The reaction [C4H9S]* + ZrCl4 → Cl* + [C4H9S]ZrCl3* at a full inhibitor layer of butanethiol (bound by BuSH → C4H9S* + ½ H2; 5.6 per nm²), less one molecule per cell, on pristine (100) surface of TiN (in-plane cell area 1.78 nm², pressure of the gas 10 Pa) was studied in transition-state theory on optB88-vdW//r²SCAN+rVV10 (remark: not checked against measurements; from a constrained structure, not a true saddle; the reference layer relaxed to a lower form; with estimated vibrations), where its log10 of the reactive sticking probability at 250 °C equals -12.2.
Within ωB97M-V//ωB97X-D3(BJ), NbFCl3 → NbFCl2 + Cl (gas phase) (remark: not checked against measurements) is found to have a BDE(0 K) of 3.99 eV.
Within r²SCAN+rVV10, substitutional aluminum at the Hf site in the 180° polarization domain wall lying on (110) in Pca2_1 Hf0.5Zr0.5O2 (with the tetragonal pattern reversed and the polar layers in register, cations ordered in planes that alternate along c, charge -1, defect at (0.5, 0.5, 0) of the non-polar parent's cell, one defect per 74 Å² of wall, wall moving with oxygen crossing the cation plane) (remark: not checked against measurements; depends on the cell's width; uncorrected for its images' field, which can attract the wall) is found to have an activation energy for the domain wall to step through the defect (easier direction) of 0.271 eV, an activation energy of the single wall step that crosses the defect, taken in the harder direction of 0.507 eV, a maximum cumulative energy rise as the domain wall passes the defect, easier direction of 0.457 eV and an overall migration barrier of the domain wall past the defect in the harder direction of 0.613 eV.
the gas-phase dissociation GaMe(nPr)⁻ → GaMe + nPr⁻ was studied in ωB97M-V//ωB97X-D3(BJ) (remark: not checked against measurements), where its dissociation energy (T = 0 K) equals 2.28 eV.
loss of F⁺ from gas-phase TaF3Cl2⁺ leaving neutral TaF2Cl2 was studied in ωB97M-V//ωB97X-D3(BJ) (remark: not checked against measurements), where its dissociation energy (T = 0 K) equals 12.13 eV.
A Si_i-Sb_Si pair in c-Si (charge 0, spin 1/2, about Cs symmetry, nucleus: Si with 4 Si at 2.30 to 2.36 Å, 3.69 Å from the atom with the most spin, mean of 2 alike) was studied in hybrid DFT (HSE06) (remark: the isotropic part lacks core polarization), where its ²⁹Si principal hyperfine coupling constant (smallest in magnitude) equals -32.2 MHz, its ²⁹Si hyperfine parameter A2 (principal values ordered by magnitude) equals -32.9 MHz and its largest-magnitude principal component of A(²⁹Si) equals -38.6 MHz.
The reaction Mo(CO)6 → Mo(CO)5* + CO* at a full inhibitor layer of trimethoxy(propyl)silane (bound by Si(nPr)(OMe)3 → SiC5H13O2* + CH2O* + ½ H2; 2.0 per nm²) on pristine W(110) (in-plane cell area 1.48 nm², pressure of the gas 10 Pa) was studied in transition-state theory on rev-vdW-DF2//r²SCAN+rVV10 (remark: not checked against measurements; a higher saddle may lie on the way; the inhibitors move aside, over an unknown barrier; with estimated vibrations), where its log10(forward TOF / s⁻¹) at 250 °C, without the back reaction equals 4.2.
Within DFT (r2SCAN), an Si atom inserted into amorphous TaN (starting positions at the largest voids, after relaxation, mean over sites) (remark: this method missed its lab check; a learned potential made the glass; the glass settled further at some sites; a lower path may be missing; single hops understate the barrier to diffusion) is found to have a lowest single-hop migration barrier of 1.66 eV and a solution energy at the transition state of the lowest-barrier hop (bulk Si reference) of 2.32 eV.
A Zn atom (bonded to 3 O and 1 H; to 4 O without the defect; 1.72 Å from the defect) at an O vacancy holding one H (charge +1; as H on metal; the missing O was bonded to 4 Zn; nearest metals Zn at 1.9 Å, Zn at 2.0 Å, Zn at 2.0 Å, Zn at 2.8 Å and Zn at 3.1 Å) in non-crystalline In-Zn oxide of metal composition In:Zn = 1:5 was studied in DFT (r2SCAN) (remark: such values missed their lab check; a learned potential made the glass), where its zinc-67 quadrupolar coupling C_Q equals 14.0 MHz and its electric-field-gradient (EFG) asymmetry η equals 0.75.
Within DD-RSH-CAM, P_i in B-Nb2O5 [C2/c, No. 15] (remark: a lower state may be missing; an unsure finite-size correction; this method missed its lab check on levels) is found to have a PL FWHM (300 K, hole capture, initial charge +4) of 0.78 eV.
The removal of one surface atom as ZrF4(g) on initially clean m-ZrO2(-111) after O → 2 F exchange at 10.5 O sites per nm² (1.33 nm² supercell) was studied in r²SCAN+rVV10 (remark: not checked against measurements; a rebuilt layer, which a real surface needn't reach; an upper bound), where its minimum removal energy over the sites sampled, any ligands coming from the surface equals 2.61 eV.
Within DFT (r2SCAN), Cl_As in zinc-blende GaAs (charge state +2) is found to have a QTAIM charge of a single Ga atom 2.7 Å away from the defect centre of 0.73 e, an average net Bader charge of 3 gallium atoms at a distance of 2.8 Å from the defect centre of 0.71 e, an average net Bader charge of 9 arsenic atoms at a distance of 4.0 Å from the defect centre of -0.65 e and an average net Bader charge of 3 arsenic atoms at a distance of 4.1 Å from the defect centre of -0.65 e.